crystal, symmetry, case, theory, quadrupole coupling eQVzz/h of ⁶⁹Ga [MHz], net spin on the atom (in its Voronoi cell) [electrons]
monoclinic gallium sesquioxide, -, "Ti substitutional on Ga complexed with a Zn substitutional on Ga, charge +1, spin 1/2, on the Ga site with 4 O at a mean 1.84 Å and the Ga site with 6 O at a mean 2.00 Å, about C1 symmetry, nucleus: Ga with 4 O at 1.81 to 1.91 Å, 1.91 Å from the atom with the most spin", PBEsol on HSE06 geometries, 24.8, -0.003
wurtzite GaN, P63mc, "Fe on Ga's site next to In on Ga's site, charge 0, spin 5/2, about Cs symmetry, nucleus: Ga with 4 N at 1.94 to 1.95 Å, 3.24 Å from the atom with the most spin, mean of 2 alike", r2SCAN on HSE06 geometries, -3.88, 0.010